Computed values

Task: estimate the DFT (PBEsol) result for silicon atoms randomly occupying aluminum lattice sites in RuAl (ruthenium monoaluminide) (space group Pm-3m, no. 221) (concentration 24% on the aluminum sublattice, 11.8 per 100 sites overall).
Answer: root-mean-square displacement of atoms from their ideal lattice positions 0.05 Å and maximum principal strain across cells, referenced to the volume-matched perfect crystal, with an uncertainty of up to 2 percentage points 0.2 %